Simulation summary

In$_3$CuNi (space group Imma) by DFT (r2SCAN) -> reflectance (450 nm) 58 %, reflectance (550 nm) 58 %, reflectance (633 nm) 63 %, reflectance (650 nm) 64 %
Cu3Au-type CdPt$_3$ by DFT (r2SCAN) -> reflectance (450 nm) 57 %, reflectance (550 nm) 66 %, reflectance (633 nm) 67 %, reflectance (650 nm) 67 %
PdIrMg$_2$ (space group P4/mmm) by DFT (r2SCAN) -> reflectance (450 nm) 52 %, reflectance (550 nm) 64 %, reflectance (633 nm) 67 %, reflectance (650 nm) 65 %
Rb4Au7Sn2 (space group R-3m) by DFT (r2SCAN) -> reflectance (450 nm) 51 %, reflectance (550 nm) 38 %, reflectance (633 nm) 34 %, reflectance (650 nm) 38 %
Fe$_3$Mn (space group I4/mmm) by DFT (r2SCAN) -> reflectance (450 nm) 45 %, reflectance (550 nm) 46 %, reflectance (633 nm) 47 %, reflectance (650 nm) 48 %
AuMn$_4$Ti$_5$ (space group P4/mmm) by DFT (r2SCAN) -> reflectance (450 nm) 50 %, reflectance (550 nm) 53 %, reflectance (633 nm) 52 %, reflectance (650 nm) 51 %
Sn$_2$Au$_4$AgBa (space group R$\bar{3}$m) by DFT (r2SCAN) -> reflectance (450 nm) 58 %, reflectance (550 nm) 62 %, reflectance (633 nm) 68 %, reflectance (650 nm) 69 %
UCaP$_2$ (space group R$\bar{3}$m) by DFT (r2SCAN) -> reflectance (450 nm) 37 %, reflectance (550 nm) 33 %, reflectance (633 nm) 39 %, reflectance (650 nm) 40 %
InRh$_4$NbMg$_2$ (space group P4/mmm) by DFT (r2SCAN) -> reflectance (450 nm) 53 %, reflectance (550 nm) 54 %, reflectance (633 nm) 55 %, reflectance (650 nm) 55 %
CuPdSb$_4$ (space group P2$_1$/c) by DFT (r2SCAN) -> reflectance (450 nm) 68 %, reflectance (550 nm) 65 %, reflectance (633 nm) 65 %, reflectance (650 nm) 65 %
CaMgZnGa (space group F-43m) by DFT (r2SCAN) -> reflectance (450 nm) 68 %, reflectance (550 nm) 79 %, reflectance (633 nm) 79 %, reflectance (650 nm) 78 %
AuRuCa$_2$N (space group P4/mmm) by DFT (r2SCAN) -> reflectance (450 nm) 53 %, reflectance (550 nm) 59 %, reflectance (633 nm) 61 %, reflectance (650 nm) 62 %
Pb$_4$Rb$_3$F$_{12}$ (space group Im$\bar{3}$) by DFT (r2SCAN) -> reflectance (450 nm) 5 %, reflectance (550 nm) 3 %, reflectance (633 nm) 2 %, reflectance (650 nm) 2 %
Al$_4$Ga$_3$Ba$_2$Ge (space group P$\bar{4}$m2) by DFT (r2SCAN) -> reflectance (450 nm) 62 %, reflectance (550 nm) 60 %, reflectance (633 nm) 57 %, reflectance (650 nm) 56 %
GaY$_4$Te$_3$ (space group Cmmm) by r²SCAN+rVV10 -> reflectance (450 nm) 28 %, reflectance (550 nm) 29 %, reflectance (633 nm) 32 %, reflectance (650 nm) 34 %
ScPt$_2$O$_6$ (space group P$\bar{3}$1m) by DFT (r2SCAN) -> reflectance (450 nm) 25 %, reflectance (550 nm) 22 %, reflectance (633 nm) 18 %, reflectance (650 nm) 18 %
Ag$_3$CuCa$_4$ (space group Pmm2) by DFT (r2SCAN) -> reflectance (450 nm) 64 %, reflectance (550 nm) 71 %, reflectance (633 nm) 70 %, reflectance (650 nm) 69 %
ScPd2Sn2 (space group Pmmn) by DFT (r2SCAN) -> reflectance (450 nm) 50 %, reflectance (550 nm) 51 %, reflectance (633 nm) 53 %, reflectance (650 nm) 54 %
AlMgYGe$_2$ (space group P3m1) by DFT (r2SCAN) -> reflectance (450 nm) 51 %, reflectance (550 nm) 44 %, reflectance (633 nm) 46 %, reflectance (650 nm) 46 %
AuAg$_2$Sr$_5$ (space group I4/mcm) by DFT (r2SCAN) -> reflectance (450 nm) 57 %, reflectance (550 nm) 64 %, reflectance (633 nm) 69 %, reflectance (650 nm) 70 %
YOsB4 (space group Pbam) by DFT (r2SCAN) -> reflectance (450 nm) 42 %, reflectance (550 nm) 39 %, reflectance (633 nm) 38 %, reflectance (650 nm) 38 %
LaPt5Si3 (space group Cmcm) by DFT (r2SCAN) -> reflectance (450 nm) 42 %, reflectance (550 nm) 47 %, reflectance (633 nm) 49 %, reflectance (650 nm) 49 %
CoThGe (space group Cmcm) by DFT (r2SCAN) -> reflectance (450 nm) 45 %, reflectance (550 nm) 46 %, reflectance (633 nm) 44 %, reflectance (650 nm) 46 %
SnSb$_2$Te$_4$ (space group Cmcm) by r²SCAN+rVV10 -> reflectance (450 nm) 68 %, reflectance (550 nm) 67 %, reflectance (633 nm) 67 %, reflectance (650 nm) 67 %